First-principles data

Compound & Symmetry & Theory & Elastic constant C44 [GPa] & Poisson's ratio (Hill average) & Vickers hardness (empirical estimate) [GPa] & Longitudinal speed of sound in a polycrystal [km/s] & Transverse speed of sound in a polycrystal [km/s] & Elastic Debye temperature [K] \\
\hline
As2 In5 N1 Sb2 & R3m & MACE-MPA-0 (machine-learned potential) & 12.89 & 0.383 & 1.860 & 3.415 & 1.486 & 162.2 \\